Simulation summary

an isolated pair of neutral Be and Ta atoms, lowest electronic state found, classical scattering by the repulsive part of the potential, by centre-of-mass energy by scalar-relativistic r2SCAN (remark: not checked against measurements) -> momentum-transfer cross section (at 100 eV) 2.34 Å², momentum-transfer cross section (at 300 eV) 1.32 Å², momentum-transfer cross section (at 1000 eV) 0.615 Å², momentum-transfer cross section (at 3000 eV) 0.271 Å²